Computed values

* oxygen vacancy with incorporated hydrogen near the interface of amorphous SiO₂ on amorphous InGaZnO₄, model 2, at a depth of 3.4 Å in amorphous InGaZnO₄ from interface 2: r²SCAN (remark: one site in one model; one charge is only metastable; the glass itself may hold the carrier; the passivant doesn't stay bonded at the defect; includes a wider rearrangement of the stack; its depth differs with its charge; the same calculation in HSE06 missed its lab check) (+3/+2) charge transition level above the a-InGaZnO₄ VBM 1.57 eV